DFT results

Calculations on 1T-PtS2 (P-3m1) with optB88-vdW yield a computed lowest direct band-gap energy E_dir of 0.791 eV.